First-principles data

Task: estimate the HSE06 result for the (1 1 0) surface plane of tetragonal Ba4Mg3Ag (P4/mmm) (d_slab = 14.8 Å).
Answer: density of states within about 0.2 eV of the Fermi level 0.810 states/eV per atom

Q: What does r²SCAN+SOC give for the (1 1 0) surface plane of tetragonal Mg4ScRh5 (P4/mmm) (d_slab = 4.4 Å)?
A: The density of states within about 0.2 eV of the Fermi level is 1.055 states/eV per atom.

Task: estimate the PBEsol+D4 result for trigonal Li2UN2 (P-3m1).
Answer: density of states within about 0.2 eV of the Fermi level 0.756 states/eV per atom, spin polarisation near the Fermi level 41.15 % and largest spin moment on one atom 1.205 μB

Q: What does PBEsol give for a thin (001)-oriented layer of RhPtPd4 (ca. 13 Å thick, in the ordered crystal's own setting, outermost Pd sites occupied by Ag) (remark: doubtful)?
A: The density of states within about 0.2 eV of the Fermi level is 1.836 states/eV per atom and the largest spin moment on one atom is 0.748 μB.

Q: What does r²SCAN give for orthorhombic EuNiSi2 (Cmcm) (remark: not the ground state)?
A: The density of states within about 0.2 eV of the Fermi level is 1.114 states/eV per atom, the spin polarisation near the Fermi level is 64.08 % and the largest spin moment on one atom is 6.684 μB.

Q: What does HSE06 give for the (11-20) surface plane of trigonal SrYZn2Ga2 (P-3m1) (d_slab = 6.7 Å)?
A: The density of states within about 0.2 eV of the Fermi level is 0.605 states/eV per atom.

Q: What does HISS give for the (0 1 0) surface plane of monoclinic Ba2In2Bi2P (C2/m) (d_slab = 6.5 Å)?
A: The density of states within about 0.2 eV of the Fermi level is 0.181 states/eV per atom.

Task: estimate the LDA result for the (0 1 0) surface plane of orthorhombic U2CrN3 (Immm) (d_slab = 3.7 Å).
Answer: density of states within about 0.2 eV of the Fermi level 1.684 states/eV per atom, spin polarisation near the Fermi level 44.12 % and largest spin moment on one atom 2.097 μB

Q: What does HSE06 give for rhombohedral BaMg2Ag4Zn (R-3m)?
A: The density of states within about 0.2 eV of the Fermi level is 0.381 states/eV per atom.

Task: estimate the PBEsol result for the (10-10) surface plane of hexagonal Hf2TiAl3 (P6_3/mmc) (d_slab = 9.2 Å).
Answer: density of states within about 0.2 eV of the Fermi level 0.989 states/eV per atom

Q: What does r²SCAN give for the (0 0 1) surface plane of tetragonal Ti6CN2 (P4_2/mnm) (d_slab = 9.1 Å)?
A: The density of states within about 0.2 eV of the Fermi level is 0.799 states/eV per atom.

Q: What does r²SCAN+SOC give for the (0 1 0) surface plane of monoclinic iridium monosilicide (P2_1/c) (d_slab = 20.5 Å)?
A: The density of states within about 0.2 eV of the Fermi level is 0.196 states/eV per atom.